First-principles data

* ZrO2:Ti (Pca2₁, Ti on 6.25% of cation sites), (001) layer strained biaxially by -1%, random alloy modelled by a single Zr30Ti2O64 SQS, no domain walls, long axis as 1 and polarization direction as 3, fluorite taken as the nonpolar reference: r2SCAN+rVV10 clamped-ion piezoelectric constant e33 0.69 C m⁻², e33, ionic part -2.22 C m⁻², clamped-ion component C33 of the elastic tensor 432 GPa
* wurtzite Al0.75Sc0.25N with Mg on 12.5% of the cation sites and compensating vacancies on 4.17% of the N sites, stress-free, Al30Sc12Mg6N46 SQS supercell, one configuration, monodomain: r2SCAN+rVV10 clamped-ion piezoelectric constant e33 -0.36 C m⁻², e33, ionic part 2.89 C m⁻², clamped-ion component C33 of the elastic tensor 343 GPa
* wurtzite-type ZnO with magnesium substituted on 16.7% of the cation sites, stress-free, Zn40Mg8O48 SQS supercell, one configuration, monodomain: r2SCAN+rVV10 clamped-ion piezoelectric constant e33 -0.59 C m⁻², e33, ionic part 1.97 C m⁻², clamped-ion component C33 of the elastic tensor 304 GPa
* HfO2:Si (Pca2₁, Si on 6.25% of cation sites), (001) layer strained biaxially by -1%, random alloy modelled by a single Hf30Si2O64 SQS, no domain walls, long axis as 1 and polarization direction as 3, fluorite taken as the nonpolar reference: r2SCAN+rVV10 clamped-ion piezoelectric constant e33 0.56 C m⁻², e33, ionic part -2.17 C m⁻², clamped-ion component C33 of the elastic tensor 479 GPa
* polar orthorhombic (Pca21) ZrO2 with Gd on 6.25% of the cation sites, Sc on 6.25% of the cation sites and compensating vacancies on 3.12% of the O sites, stress-free, one quasi-random Zr28Gd2Sc2O62 cell, single domain, axis 1 the long one and 3 along the polarization as counted from fluorite: r2SCAN+rVV10 (remark: a more distorted form of the stress-free polar phase is lower) clamped-ion piezoelectric constant e33 0.55 C m⁻², e33, ionic part -1.77 C m⁻², clamped-ion component C33 of the elastic tensor 415 GPa
* wurtzite-type AlN with yttrium substituted on 16.7% of the cation sites, stress-free, Al40Y8N48 SQS supercell, one configuration, monodomain: r2SCAN+rVV10 clamped-ion piezoelectric constant e33 -0.50 C m⁻², e33, ionic part 2.29 C m⁻², clamped-ion component C33 of the elastic tensor 408 GPa
* wurtzite GaN with charge-compensating vacancies on 4.17% of cation sites and 4.17% of N sites, monodomain state, Ga46N46 cell at its equilibrium lattice parameters: r2SCAN+rVV10 clamped-ion piezoelectric constant e33 -0.76 C m⁻², e33, ionic part 1.34 C m⁻², clamped-ion component C33 of the elastic tensor 408 GPa
* polar orthorhombic (Pca21) HfO2 with Y on 3.12% of the cation sites, Sc on 3.12% of the cation sites and compensating vacancies on 1.56% of the O sites, stress-free, one quasi-random Hf30YScO63 cell, single domain, axis 1 the long one and 3 along the polarization as counted from fluorite: r2SCAN+rVV10 clamped-ion piezoelectric constant e33 0.58 C m⁻², e33, ionic part -1.86 C m⁻², clamped-ion component C33 of the elastic tensor 446 GPa
* wurtzite-type AlN with lutetium substituted on 16.7% of the cation sites, (0001) growth plane, -1% biaxial strain, one quasi-random Al40Lu8N48 simulation cell, free of domain walls: r2SCAN+rVV10 clamped-ion piezoelectric constant e33 -0.53 C m⁻², e33, ionic part 2.14 C m⁻², clamped-ion component C33 of the elastic tensor 431 GPa
* HfO2:Sn (Pca2₁, Sn on 6.25% of cation sites), fully relaxed (zero stress), one Hf30Sn2O64 SQS realization, single ferroelectric domain, Voigt axes 1 ∥ long lattice vector and 3 ∥ P counted from fluorite: r2SCAN+rVV10 clamped-ion piezoelectric constant e33 0.60 C m⁻², e33, ionic part -2.21 C m⁻², clamped-ion component C33 of the elastic tensor 453 GPa
* polar orthorhombic (Pca21) Hf0.5Zr0.5O2 with S on 3.12% of the anion sites, fully relaxed (zero stress), one Hf16Zr16O62S2 SQS realization, single ferroelectric domain, Voigt axes 1 ∥ long lattice vector and 3 ∥ P counted from fluorite: r2SCAN+rVV10 clamped-ion piezoelectric constant e33 0.58 C m⁻², e33, ionic part -2.16 C m⁻², clamped-ion component C33 of the elastic tensor 411 GPa
* wurtzite Al0.75Sc0.25N in which Si replaces 2.08% of the cations and C replaces 2.08% of the anions, stress-free, Al35Sc12SiCN47 SQS supercell, one configuration, monodomain: r2SCAN+rVV10 clamped-ion piezoelectric constant e33 -0.50 C m⁻², e33, ionic part 2.82 C m⁻², clamped-ion component C33 of the elastic tensor 390 GPa
* wurtzite-type BeO with magnesium substituted on 4.17% of the cation sites, stress-free, Be46Mg2O48 SQS supercell, one configuration, monodomain: r2SCAN+rVV10 clamped-ion piezoelectric constant e33 -0.56 C m⁻², e33, ionic part 1.03 C m⁻², clamped-ion component C33 of the elastic tensor 506 GPa
* polar orthorhombic (Pca21) Hf0.5Zr0.5O2 with Sc on 6.25% of the cation sites and compensating vacancies on 1.56% of the O sites, (001) film at -3% biaxial strain, one quasi-random Hf15Zr15Sc2O63 cell, single domain, axis 1 the long one and 3 along the polarization as counted from fluorite: r2SCAN+rVV10 (remark: functionals disagree widely) clamped-ion piezoelectric constant e33 0.67 C m⁻², e33, ionic part -1.01 C m⁻²
* Sr-Sn co-doped wurtzite GaN with 4.17% Sr and 4.17% Sn on the cation sites, stress-free, Ga44Sr2Sn2N48 SQS supercell, one configuration, monodomain: r2SCAN+rVV10 clamped-ion piezoelectric constant e33 -0.84 C m⁻², e33, ionic part 1.68 C m⁻², clamped-ion component C33 of the elastic tensor 430 GPa
* wurtzite AlN with In on 8.33% of the cation sites, with the dopants filling adjacent basal planes in turn, stress-free, Al44In4N48 cell, single domain: r2SCAN+rVV10 clamped-ion piezoelectric constant e33 -0.48 C m⁻², e33, ionic part 1.89 C m⁻², clamped-ion component C33 of the elastic tensor 464 GPa
* wurtzite Al0.83Sc0.17N with Ga on 33.3% of the cation sites, stress-free, one quasi-random Al24Ga16Sc8N48 cell, single domain: r2SCAN+rVV10 clamped-ion piezoelectric constant e33 -0.67 C m⁻², e33, ionic part 2.24 C m⁻², clamped-ion component C33 of the elastic tensor 417 GPa
* Zn-Hf co-doped wurtzite Al0.67Sc0.33N with 2.08% Zn and 2.08% Hf on the cation sites, stress-free, Al30Sc16HfZnN48 SQS supercell, one configuration, monodomain: r2SCAN+rVV10 clamped-ion piezoelectric constant e33 -0.52 C m⁻², e33, ionic part 3.15 C m⁻², clamped-ion component C33 of the elastic tensor 359 GPa
* Sr-doped polar orthorhombic HfO2 (Pca2₁) with Sr on 6.25% of cation sites and charge-compensating vacancies on 3.12% of O sites, fully relaxed (zero stress), one Hf30Sr2O62 SQS realization, single ferroelectric domain, Voigt axes 1 ∥ long lattice vector and 3 ∥ P counted from fluorite: r2SCAN+rVV10 clamped-ion piezoelectric constant e33 0.53 C m⁻², e33, ionic part -1.92 C m⁻², clamped-ion component C33 of the elastic tensor 426 GPa
* ZrO2:Te (Pca2₁, Te on 6.25% of cation sites), fully relaxed (zero stress), one Zr30Te2O64 SQS realization, single ferroelectric domain, Voigt axes 1 ∥ long lattice vector and 3 ∥ P counted from fluorite: r2SCAN+rVV10 clamped-ion piezoelectric constant e33 0.66 C m⁻², e33, ionic part -1.83 C m⁻², clamped-ion component C33 of the elastic tensor 412 GPa
* Be-Sn co-doped wurtzite AlN with 8.33% Be and 8.33% Sn on the cation sites, stress-free, Al40Be4Sn4N48 SQS supercell, one configuration, monodomain: r2SCAN+rVV10 clamped-ion piezoelectric constant e33 -0.43 C m⁻², e33, ionic part 2.03 C m⁻², clamped-ion component C33 of the elastic tensor 463 GPa
* wurtzite Al0.75Sc0.25N with P on 4.17% of the anion sites, stress-free, one quasi-random Al36Sc12P2N46 cell, single domain: r2SCAN+rVV10 clamped-ion piezoelectric constant e33 -0.49 C m⁻², e33, ionic part 2.51 C m⁻², clamped-ion component C33 of the elastic tensor 387 GPa
* wurtzite-type Al0.83Sc0.17N with lanthanum substituted on 12.5% of the cation sites, stress-free, Al34Sc8La6N48 SQS supercell, one configuration, monodomain: r2SCAN+rVV10 clamped-ion piezoelectric constant e33 -0.61 C m⁻², e33, ionic part 2.69 C m⁻², clamped-ion component C33 of the elastic tensor 363 GPa
* wurtzite Al0.67Sc0.33N with Zn on 18.8% of the cation sites and compensating vacancies on 6.25% of the N sites, stress-free, Al23Sc16Zn9N45 SQS supercell, one configuration, monodomain: r2SCAN+rVV10 clamped-ion piezoelectric constant e33 -0.38 C m⁻², e33, ionic part 2.77 C m⁻², clamped-ion component C33 of the elastic tensor 315 GPa